When the bcc Mo(110) / CrB-type HfAl(001) junction (bottom-to-top order, commensurate at 12:5 surface unit cells, ≤2.6% strain, close-packed directions aligned) is calculated with RPBE (remark: the same calculation in r2SCAN missed its lab check; an idealized interface), the work of adhesion between lower Mo and upper HfAl is 3.31 J/m^2.

When the coincidence interface of Si-terminated NiSi2(111) with Ta-terminated WC-type TaN(0001) (domain-matched at 7:12 surface unit cells, 10.9° twist, TaN carrying strains of -1% and -1%) is calculated with r²SCAN (remark: this method missed its lab check; an idealized interface), the thermodynamic work of adhesion is 3.55 J/m^2 and the W_sep (each side retains its interfacial atoms) is 3.55 J/m^2.

We ran r²SCAN on the coincidence interface of tetragonal MoSi2(110) with N-terminated wurtzite AlN(000-1) (domain-matched at 4:9 surface unit cells, 0.1° twist, AlN carrying strains of -2.8% and -3.1%) (remark: this method missed its lab check; an idealized interface; a lower structure may exist) and found that its thermodynamic work of adhesion is 3.94 J/m^2 and its W_sep (each side retains its interfacial atoms) is 4.96 J/m^2.

We ran RPBE on the C54 TiSi2(001) / rock-salt TiN(001) junction (stacking order from bottom to top, 7:15 coincidence of surface cells, maximum strain 1.5%, 2° twist between close-packed rows of successive crystals, axes chosen so that a < b < c) (remark: the same calculation in r2SCAN missed its lab check; an idealized interface; a lower structure may exist) and found that its interfacial work of adhesion between the TiSi2 underlayer and the TiN overlayer is 0.93 J/m^2.

We ran r²SCAN on the contact between the (0001) faces of hexagonal close-packed titanium and hexagonal close-packed ruthenium (most stable of 3 small samples, stacked bottom to top, 13:16 surface unit cells, max. strain 1.1%, 14° twist between close-packed directions, the two interfacial planes randomly intermixed (~50% of atoms exchanged)) (remark: this method missed its lab check; the mixing is imposed, and needn't be stable) and found that its work of adhesion between Ti (bottom) and Ru (top), including the demixing energy is 5.93 J/m^2.

We ran r²SCAN on the hcp/bcc Ti(0001)/Mo(110) heterointerface (bottom-to-top order, commensurate at 14:15 surface unit cells, ≤0.7% strain, close-packed directions aligned) (remark: this method missed its lab check; an idealized interface) and found that its Wad of the Ti/Mo interface with Ti below is 4.85 J/m^2.

We ran r²SCAN on 2 atomic planes of hcp Ti(0001) sandwiched between two fcc Rh(111) electrodes (stacking sequence from the bottom, 16:13:16 surface-cell match, coherency strain at most 1%, relative azimuthal rotation of close-packed rows between neighbours 14° then 14°, twin relationship between the leads) (remark: this method missed its lab check; an idealized interface; a lower structure may exist) and found that its work of adhesion between the titanium and the upper rhodium is 5.36 J/m^2.

We ran PBEsol on the L12 Al3Sc(111) / Si-terminated fluorite CoSi2(111) junction (listed bottom to top, common cell with 3:7 surface unit cells, peak strain 0.3%, successive crystals' close-packed directions rotated 11°) (remark: the same calculation in r2SCAN missed its lab check; an idealized interface) and found that its interfacial work of adhesion between the Al3Sc underlayer and the CoSi2 overlayer is 2.46 J/m^2.